Task: estimate the HSE06 result for aluminum-site zinc (12-fold site) in ZrRhAl5 (P4/mmm) (doped with 10% zinc).
Answer: average DOS within approximately ±0.4 eV of the Fermi level 0.206 states/eV per atom

Task: estimate the LDA result for PdAu4Ag5 (P4/mmm).
Answer: average DOS within approximately ±0.4 eV of the Fermi level 0.330 states/eV per atom

Q: What does r2SCAN give for Fe2Ru4InGa (P4/mmm)?
A: The average DOS within approximately ±0.4 eV of the Fermi level is 0.793 states/eV per atom, the spin polarisation near the Fermi level is 48.50 % and the largest on-site spin moment is 3.191 Bohr magnetons.

Task: estimate the rev-vdW-DF2 result for a neutral copper monovacancy (site 1 of 4) in Au2Cu4Sn3Bi3 (P3m1) (periodic cell with 36 atoms).
Answer: average DOS within approximately ±0.4 eV of the Fermi level 0.419 states/eV per atom

Q: What does LDA give for Ni substituting for Au in BaAuCu (P-6m2) (1 in 8) (remark: doubtful)?
A: The average DOS within approximately ±0.4 eV of the Fermi level is 0.409 states/eV per atom.

Task: estimate the r2SCAN+D4 result for a neutral gallium monovacancy (next to 10 Al and 2 Ga) in Ga5Al7 (C2/m) (periodic cell with 36 atoms).
Answer: average DOS within approximately ±0.4 eV of the Fermi level 0.375 states/eV per atom

Q: What does HSE06 give for a neutral nitrogen monovacancy (site 6 of 7) in Hf2Zr4TiN7 (Cm) (periodic cell with 42 atoms)?
A: The average DOS within approximately ±0.4 eV of the Fermi level is 0.299 states/eV per atom.

Task: estimate the r2SCAN+SOC result for scandium-site tungsten in Sc2NO (R-3m) (on 1 of 26 sublattice sites).
Answer: average DOS within approximately ±0.4 eV of the Fermi level 0.257 states/eV per atom

Q: What does v2-sregTM give for VMoC (Pca21)?
A: The average DOS within approximately ±0.4 eV of the Fermi level is 0.555 states/eV per atom.

Q: What does HISS give for a neutral yttrium monovacancy (site 2 of 2) in LaY4Al5 (P4/mmm) (periodic cell with 40 atoms)?
A: The average DOS within approximately ±0.4 eV of the Fermi level is 0.394 states/eV per atom.

Q: What does PBEsol give for a neutral native arsenic interstitial in USAs (P4/nmm) (periodic cell with 24 atoms)?
A: The average DOS within approximately ±0.4 eV of the Fermi level is 1.643 states/eV per atom, the spin polarisation near the Fermi level is 64.84 %, the net spin magnetization integrated over the cell is 15.35 Bohr magnetons and the largest on-site spin moment is 1.710 Bohr magnetons.

Q: What does r2SCAN+SOC give for platinum-site antimony in Cu3Au-type Pt3In (on 1 of 24 sublattice sites)?
A: The average DOS within approximately ±0.4 eV of the Fermi level is 0.432 states/eV per atom.

Q: What does rev-vdW-DF2 give for a neutral Pt vacancy in RhPt (I41/amd) (32-atom cell)?
A: The average DOS within approximately ±0.4 eV of the Fermi level is 1.575 states/eV per atom.

Task: estimate the LDA result for palladium-site platinum (next to 2 Al, 7 Pd and 4 Sc) in Sc2Pd5Al (Pbam) (on 1 of 20 sublattice sites).
Answer: average DOS within approximately ±0.4 eV of the Fermi level 0.530 states/eV per atom

Q: What does optB88-vdW give for Sc substituting for Hf in HfMoFe4 (F-43m) (1 in 4)?
A: The average DOS within approximately ±0.4 eV of the Fermi level is 1.484 states/eV per atom, the spin polarisation near the Fermi level is 1.04 % and the largest on-site spin moment is 1.664 Bohr magnetons.

Q: What does HISS give for a neutral Ir-on-Si antisite (next to 3 Ir) in Ca3Ir2Si4 (C2/m) (27-atom cell)?
A: The average DOS within approximately ±0.4 eV of the Fermi level is 0.327 states/eV per atom.

Q: What does LDA give for Sr2ZrTaO6 (P-1)?
A: The average DOS within approximately ±0.4 eV of the Fermi level is 0.221 states/eV per atom.

Q: What does r2SCAN give for oxygen-site fluorine (site 8 of 8) in HfNbTi2O8 (Pmm2) (on 1 of 16 sublattice sites)?
A: The average DOS within approximately ±0.4 eV of the Fermi level is 0.297 states/eV per atom.

Task: estimate the HISS result for arsenic-site bismuth in La4Ge2As (I-42d) (on 1 of 4 sublattice sites).
Answer: average DOS within approximately ±0.4 eV of the Fermi level 0.626 states/eV per atom

Task: estimate the PBEsol+U result for LaPrLi2In10 (I4/mmm) (remark: doubtful: the run may have ended in a false, metastable or unconverged electronic or spin state).
Answer: average DOS within approximately ±0.4 eV of the Fermi level 0.520 states/eV per atom, spin polarisation near the Fermi level 18.56 % and largest on-site spin moment 2.492 Bohr magnetons

Task: estimate the PBEsol result for Zr substituting for Mo in TaMoN (P4/nmm) (1 in 8).
Answer: average DOS within approximately ±0.4 eV of the Fermi level 0.343 states/eV per atom

Q: What does MS1 give for Fe5Co7Pt2 (C2/m)?
A: The average DOS within approximately ±0.4 eV of the Fermi level is 0.568 states/eV per atom, the spin polarisation near the Fermi level is -48.65 % and the largest on-site spin moment is 2.975 Bohr magnetons.

Q: What does PBEsol give for lanthanum-site cerium in CaLa2Cu3 (P4/mmm) (on 1 of 8 sublattice sites)?
A: The average DOS within approximately ±0.4 eV of the Fermi level is 1.143 states/eV per atom.

Task: estimate the N12 result for SrFeN2 (P21/c).
Answer: average DOS within approximately ±0.4 eV of the Fermi level 0.599 states/eV per atom